Within transition-state theory on rev-vdW-DF2//r2SCAN+rVV10, the reaction O-H* + AlMe3 → O-AlMe2* + CH4 (AlMe3 = trimethylaluminium) on amorphous HfO2 with 6.7 OH per nm² (1.19 nm² cell, gas at 10 Pa) (remark: this method missed its lab check on sticking probabilities; one patch of a glass that a learned potential made) is found to have a log10(net TOF / s⁻¹) at 150 °C, without competing reactions of 4.5, a log10(net TOF / s⁻¹) at 250 °C, without competing reactions of 4.4, a log10(net TOF / s⁻¹) at 350 °C, without competing reactions of 4.4 and a log10(net TOF / s⁻¹) at 450 °C, without competing reactions of 4.4. The reaction AlCl3 → AlCl2* + Cl* at a full inhibitor layer of aniline (bound by aniline → C6H6N* + ½ H2; 1.9 per nm²), less one molecule per cell, on bare Ru(0001) (1.57 nm² cell, gas at 10 Pa) was studied in transition-state theory on rev-vdW-DF2//r2SCAN+rVV10 (remark: not checked against measurements; the product can fall back, so it assumes a further step that takes 1 s; with estimated vibrations), where its log10(net TOF / s⁻¹) at 150 °C, without competing reactions equals 4.1, its log10(net TOF / s⁻¹) at 250 °C, without competing reactions equals 3.7 and its log10(net TOF / s⁻¹) at 350 °C, without competing reactions equals 3.2. Within transition-state theory on r2SCAN+rVV10, the reaction [C4H9O3P]H* + Ru(EtCp)2 → [C4H9O3P]Ru(EtCp)* + EtCpH (Ru(EtCp)2 = bis(ethylcyclopentadienyl)ruthenium) at a full inhibitor layer of butylphosphonic acid (bound by BuPO3H2 + OH* → PC4H10O3* + H2O; 0.7 per nm²) on methylated a-SiO$_{2}$ representing SiOCH, with surface densities of 2.8 nm⁻² for Si-CH$_{3}$ and 1.4 nm⁻² for OH (1.45 nm² supercell, gas pressure 10 Pa) (remark: not checked against measurements; one patch of a glass that a learned potential made; the slab may have a lower form; with estimated vibrations) is found to have a log10(net TOF / s⁻¹) at 150 °C, without competing reactions of -14.7, a log10(net TOF / s⁻¹) at 250 °C, without competing reactions of -12.1 and a log10(net TOF / s⁻¹) at 350 °C, without competing reactions of -10.3. The reaction WF6 → WF5* + F* at a full inhibitor layer of acetic acid (bound by AcOH + OH* → C2H3O2* + H2O; 5.4 per nm²), less one molecule per cell, on a-Al$_{2}$O$_{3}$ with an OH site density of 7.2 sites/nm² (1.11 nm² supercell, gas pressure 10 Pa) was studied in transition-state theory on r2SCAN+rVV10 (remark: not checked against measurements; a higher saddle may lie on the way; a product has no bond to the surface, and might desorb; a surface atom is drawn up, over an unknown barrier; from a constrained structure, not a true saddle; one patch of a glass that a learned potential made; the reference layer relaxed to a lower form; the slab has a lower form; the top may be a constrained point on the way into the layer; with estimated vibrations), where its log10(net TOF / s⁻¹) at 250 °C, without competing reactions equals -20.1, its log10(net TOF / s⁻¹) at 400 °C, without competing reactions equals -15.7 and its log10(net TOF / s⁻¹) at 550 °C, without competing reactions equals -13.2. The reaction C4H7O* + H2O → butanal + OH* at a full inhibitor layer of butanal (bound by butanal → C4H7O* + ½ H2; 5.9 per nm²) on clean Mo(110) surface (1.54 nm² supercell, gas pressure 10 Pa) was studied in transition-state theory on r2SCAN+rVV10 (remark: this method missed its lab check on layers' densities and losses; a higher saddle may lie on the way; the loss may only thin the layer; the reference surface relaxed to a lower form), where its log10(net TOF / s⁻¹) at 150 °C, without competing reactions equals -3.7, its log10(net TOF / s⁻¹) at 250 °C, without competing reactions equals -2.9, its log10(net TOF / s⁻¹) at 350 °C, without competing reactions equals -2.3 and its log10(net TOF / s⁻¹) at 450 °C, without competing reactions equals -1.9. Within transition-state theory on r2SCAN+rVV10, the reaction RuO4 → RuO3* + O* at a full inhibitor layer of butanethiol (bound by BuSH → C4H9S* + ½ H2; 5.6 per nm²), less one molecule per cell, on clean TiN(100) (1.78 nm² supercell, gas pressure 10 Pa) (remark: not checked against measurements; from a constrained structure, not a true saddle; its electronic state is in doubt; the adsorbed precursor is ionized, so this holds only at about one per cell; the inhibitors move aside, over an unknown barrier; the reference layer relaxed to a lower form; the top may be a constrained point on the way into the layer; with estimated vibrations) is found to have a log10(net TOF / s⁻¹) at 150 °C, without competing reactions of 4.0, a log10(net TOF / s⁻¹) at 250 °C, without competing reactions of 3.5 and a log10(net TOF / s⁻¹) at 350 °C, without competing reactions of 3.1. The reaction N-H* + HfCl4 → N-HfCl3* + HCl at a full inhibitor layer of pivalic acid (bound by tBuCOOH + NH2* → C5H9O2* + NH3; 3.4 per nm²), less one molecule per cell, on amorphous Si3N4 with 4.3 NH2 and 4.3 NH per nm² (1.16 nm² cell, gas at 10 Pa) was studied in transition-state theory on rev-vdW-DF2//r2SCAN+rVV10 (remark: not checked against measurements; from a constrained structure, not a true saddle; its edge-sharing tetrahedra may be unusually reactive; one patch of a glass that a learned potential made; the slab has a lower form; the true top may be higher; with estimated vibrations), where its log10(net TOF / s⁻¹) at 150 °C, without competing reactions equals -10.5, its log10(net TOF / s⁻¹) at 250 °C, without competing reactions equals -8.8 and its log10(net TOF / s⁻¹) at 350 °C, without competing reactions equals -7.7. Within transition-state theory on ωB97M-V//r2SCAN+rVV10, the reaction Si-H* + aniline → Si-NHPh* + H2 on Si(110) slab with one H adsorbed on each Si atom of the top layer (1.25 nm² supercell, gas pressure 10 Pa) (remark: r2SCAN+rVV10 missed its lab check on sticking probabilities; with estimated vibrations) is found to have a log10(net TOF / s⁻¹) at 150 °C, without competing reactions of -22.0, a log10(net TOF / s⁻¹) at 250 °C, without competing reactions of -18.0, a log10(net TOF / s⁻¹) at 350 °C, without competing reactions of -15.2 and a log10(net TOF / s⁻¹) at 450 °C, without competing reactions of -13.2. Within transition-state theory on r2SCAN+rVV10, the reaction HfCp(NMe2)3 → C11H22HfN3* + H* (by C-H scission; HfCp(NMe2)3 = (cyclopentadienyl)tris(dimethylamido)hafnium) at a full inhibitor layer of 1-hexyne (bound by BuCCH → C6H9* + ½ H2; 6.1 per nm²), less one molecule per cell, on bare Cu(111) (1.48 nm² cell, gas at 10 Pa) (remark: not checked against measurements; a surface atom is drawn up, over an unknown barrier; from a constrained structure, not a true saddle; the final products' energy is unknown; with estimated vibrations) is found to have a log10(net TOF / s⁻¹) at 150 °C, without competing reactions of -33.9, a log10(net TOF / s⁻¹) at 250 °C, without competing reactions of -27.9 and a log10(net TOF / s⁻¹) at 350 °C, without competing reactions of -23.8. The reaction [C4H8O]H* + Ru(EtCp)2 → [C4H8O]Ru(EtCp)* + EtCpH (Ru(EtCp)2 = bis(ethylcyclopentadienyl)ruthenium) at a full inhibitor layer of butanal (bound by butanal + H* → C4H9O*; 3.0 per nm²) on hydroxylated monoclinic ZrO$_{2}$($\bar{1}$11) with 4.5 bridging OH nm⁻² (1.33 nm² supercell, gas pressure 10 Pa) was studied in transition-state theory on rev-vdW-DF2//r2SCAN+rVV10 (remark: not checked against measurements; from a constrained structure, not a true saddle; the separated products may be too high; with estimated vibrations), where its log10(net TOF / s⁻¹) at 150 °C, without competing reactions equals -19.3, its log10(net TOF / s⁻¹) at 250 °C, without competing reactions equals -16.0 and its log10(net TOF / s⁻¹) at 350 °C, without competing reactions equals -13.7. Within transition-state theory on optB88-vdW//r2SCAN+rVV10, the reaction [C3H7O]* + HfCp(NMe2)3 → NMe2* + [C3H7O]Hf(C5H5)(NMe2)2 (HfCp(NMe2)3 = (cyclopentadienyl)tris(dimethylamido)hafnium) at a full inhibitor layer of isopropanol (bound by iPrOH → C3H7O* + ½ H2; 4.0 per nm²) on clean W(110) surface (1.48 nm² supercell, gas pressure 10 Pa) (remark: not checked against measurements; a structure isn't fully relaxed; an inhibitor lifts off the surface, over an unknown barrier; an upper limit; from a constrained structure, not a true saddle; the final products' energy is unknown; the true top may be higher; with estimated vibrations) is found to have a log10(net TOF / s⁻¹) at 150 °C, without competing reactions of -23.6, a log10(net TOF / s⁻¹) at 250 °C, without competing reactions of -20.5 and a log10(net TOF / s⁻¹) at 350 °C, without competing reactions of -18.3.